[TASK] As dangling bond (backed by one Al, one Ga and one In) with added F near the interface of Al2O3 on As-terminated In0.5Ga0.5As(001), depth 0.8 Å in In0.5Ga0.5As from interface 2, between its lower As-terminated (001) face and Al2O3 (remark: one site in one model; shallow levels aren't counted; a lower structure may be missing; the passivant doesn't stay bonded at the defect; the defect moves or rebonds away from this site): most stable defect charge state with the Fermi energy at the valence-band maximum of In0.5Ga0.5As = -1 e, most stable defect charge when the Fermi energy is at the bottom of the In0.5Ga0.5As conduction band = -2 e